Task: estimate the rev-vdW-DF2 result for MoW3S12 (P4).
Answer: hole effective mass mh* harmonically averaged over directions 3.033 m_0

Task: estimate the r²SCAN result for In4GaBP3As3 (Cm, #8).
Answer: hole effective mass mh* harmonically averaged over directions 0.106 m_0 and In4Ga2P3As3–In4B2P3As3 mixing energy (Cm endmembers as reference) 5.516 meV atom⁻¹

Task: estimate the GGA-PBE result for Al2In2GaP3As2 (Pm, #6).
Answer: hole effective mass mh* harmonically averaged over directions 0.228 m_0

Q: What does BLYP give for Pb2Bi2Fe2ZrTiO12 (C2, #5) (remark: not the ground state; doubtful)?
A: The hole effective mass mh* harmonically averaged over directions is 3.364 m_0.

Q: What does mBJ give for ZrSnSiGeO8 (Pmmm)?
A: The hole effective mass mh* harmonically averaged over directions is 2.952 m_0.

Q: What does mBJ give for CsKZnS2O6 (R3m) (remark: doubtful)?
A: The hole effective mass mh* harmonically averaged over directions is 7.620 m_0.

Task: estimate the WC result for Li2SiGeO5 (Cc, #9) (remark: doubtful).
Answer: hole effective mass mh* harmonically averaged over directions 3.572 m_0

Q: What does DFT-LDA give for a two-dimensional (2D) nanosheet of MgZnCl4 (C2/m, #12) (1-layer) (remark: doubtful)?
A: The hole effective mass mh* harmonically averaged over directions is 1.070 m_0.

Task: estimate the GGA-PBE result for Sc2AlGaO6 (Cm) (remark: doubtful).
Answer: hole effective mass mh* harmonically averaged over directions 2.177 m_0

Q: What does GGA-PBEsol give for Sc3In2GaN6 (P3m1, #156)?
A: The hole effective mass mh* harmonically averaged over directions is 0.585 m_0, the G_Hill is 44.30 GPa, the E_VRH is 120.0 GPa, the elastic stiffness c11 is 229.0 GPa, the elastic stiffness c12 is 127.0 GPa and the elastic stiffness c13 is 122.2 GPa.

Q: What does DFT-LDA give for Al2InGa5As8 (Cm, #8)?
A: The hole effective mass mh* harmonically averaged over directions is 0.106 m_0 and the In3Ga5As8–Al3Ga5As8 mixing energy (Cm endmembers as reference) is 1.545 meV atom⁻¹.

Task: estimate the PBE+D3(BJ) result for Sb2Se2S (Pnma, #62).
Answer: hole effective mass mh* harmonically averaged over directions 0.505 m_0 and Sb2Se3–Sb2S3 mixing energy (Pnma endmembers as reference) 7.958 meV atom⁻¹

Q: What does GGA-PBE give for NaLiSc2F8 (P2/m, #10) (remark: doubtful)?
A: The hole effective mass mh* harmonically averaged over directions is 2.797 m_0.

Task: estimate the GGA-PBEsol result for PbCdHgSeTe2 (Cm, #8).
Answer: hole effective mass mh* harmonically averaged over directions 0.581 m_0

Q: What does DFT-LDA give for Co2SbAsSe2 (P21)?
A: The hole effective mass mh* harmonically averaged over directions is 0.449 m_0.

Q: What does GGA-PBEsol give for Mg4ZnO5 (I4/m, #87) (remark: doubtful)?
A: The hole effective mass mh* harmonically averaged over directions is 2.381 m_0.